Calculated properties

| Crystal | Space group | Case | Method | Result |
|---|---|---|---|---|
| tetragonal AlBaSiF | P4/nmm | (100) slab, d<sub>slab</sub> = 12.6 Å | HSE06 | computed band gap 0.26 eV |
| monoclinic LaAcK<sub>2</sub>S<sub>4</sub> | P2/m | Zr replacing La, 1/4 substitution | r²SCAN | unit-cell parameter a 7.462 Å; length of lattice vector b 4.299 Å; unit-cell parameter c 7.757 Å; doped-site bond distance d<sub>avg</sub>, averaged over the 6 nearest neighbours 2.709 Å; relative change in volume per atom -2.492 % |
| Fe3Ni7 | C2/m | (110) surface, 13.4 Å film | PBEsol | surface energy γ 2.83 J/m2 |
| rhombohedral MgS<sub>2</sub>C<sub>2</sub>O<sub>6</sub>F<sub>6</sub> | R-3 | freestanding sheet, 1 ML | HSE06+D3 | ionization potential (IP) 9.42 eV |